Calculated properties

monoclinic PbGa₂UBr₈ (P2/m, No. 10) was studied in r2SCAN+U shifted to the HSE06 gap, where its index of refraction at 589 nm along a principal axis tilted 42° from a equals 2.07, its RI at 589 nm (vibration direction 8° from b) equals 2.17 and its refractive index at 589 nm at 44° to the c axis equals 2.39.
Li2CuBr3 (Imm2) was studied in r2SCAN shifted to the HSE06 gap, where its long-wavelength index of refraction equals 1.76, its high-frequency relative permittivity equals 3.11, its refractive index at 589 nm equals 1.80, its birefringence in the long-wavelength limit equals 0.019, its birefringence (λ = 589 nm) equals 0.024 and its Vd equals 32.
Within r2SCAN+U, orthorhombic FrCoAlF₆ (Imma, No. 74) is found to have an electron DOS effective mass of 40 m₀, a NC (300 K) of 6.4e+21 per cm³, an energy offset of the next same-spin conduction band of 0.94 eV, a hole mass of 32 m₀, a DOS effective mass m*_DOS (holes) of 23 m₀ and a hole effective density of states (Nv) at 300 K of 2.8e+21 per cm³.
C10H14N8NiO2 (C2/m) was studied in r2SCAN+rVV10, where its hole effective density of states (Nv) at 300 K equals 3.1e+20 per cm³, its separation of the two highest valence bands in the VBM spin channel equals 0.23 eV and its separation of the valence-band edges of the two spin channels equals 0.10 eV.